Simulation summary

Compound & Symmetry & Case & Functional & Result \\
\hline
Cs4Au2AsP & Amm2 & -1.6% uniaxial strain along [100] & PET-OMAD-S (machine-learned potential) & average volume per atom 33.9 A^3/atom \\
cubic MoFeCa2O6 & Fm-3m & - & mBEEF & ΔHf -2.50 eV/atom \\